Calculated properties

Crystal & Space group & Functional & Result \\
\hline
RbAgSb$_2$S$_4$ & C2, no. 5 & r²SCAN & ⟨d$_{NN}$⟩ (Ag site, 6-fold coordination) 3.102 Å \\
Cu2B2S3Se & C2 & HSE06 & computed energy gap 2.60 eV \\